GeSi<sub>2</sub>O<sub>6</sub> (space group C222, No. 21), at 4 GPa
functional: BLYP
electron effective mass m*: 0.67 mₑ

cadmium magnesium tin oxide (Cd<sub>3</sub>MgSn<sub>2</sub>O<sub>8</sub>) (space group Pm, No. 6), (100)-plane biaxial strain: -1%
functional: SevenNet-l3i5 (machine-learned potential)
ΔE vs. the undeformed cell: 1.727 meV atom⁻¹
average in-plane stress (tensile positive): -2.194 GPa

rhombohedral graphite (C)
functional: LDA
lowest optical phonon frequency at Γ (imaginary shown as negative): 879.8 cm⁻¹

W (space group Im-3m)
functional: GGA-PBE
DOS near E<sub>F</sub> (about ±0.2 eV): 0.448 states/eV per atom
⟨v<sub>F</sub>⟩: 7.874 10⁵ m/s
arithmetic mean of the Voigt and Reuss shear moduli: 153.1 GPa
Hill-averaged Young's modulus: 393.6 GPa
c<sub>11</sub>: 524.1 GPa
c<sub>12</sub>: 197.5 GPa
measured: shear modulus 157 GPa (polycrystal, 298 K), Young's modulus 400 GPa (bcc), C11 501 GPa (bcc, single crystal, 298 K), C12 199 GPa (single crystal, 298 K)

Co-Ag-Al compound CoAg<sub>2</sub>Al<sub>3</sub> (space group P3m1, No. 156), ε = -3% along [1-100], all other strain components zero
functional: EAM (force field)
remark: doubtful: it relaxed to a cell whose proportions differ from the given one's by over 8%
ΔE vs. the undeformed cell: 8.362 meV atom⁻¹
σ (uniaxial, tension positive): -5.800 GPa

Mo<sub>2</sub>SSe<sub>3</sub> (space group P3m1, No. 156)
functional: GFN1-xTB (tight binding)
remark: doubtful: it relaxed to a cell whose proportions differ from the given one's by over 8%
V/N: 19.6 A^3/atom

tin selenide (Sn<sub>3</sub>Se<sub>2</sub>) (space group P2<sub>1</sub>/m, No. 11)
functional: RPBE
computed E<sub>gap</sub>: 0.00 eV

Cd<sub>5</sub>PbS<sub>2</sub>Se<sub>4</sub> (space group Cm, No. 8), [010] axis strained uniaxially by +1.5%
functional: r²SCAN
ΔE vs. the undeformed cell: 0.707 meV atom⁻¹
σ (uniaxial, tension positive): 0.575 GPa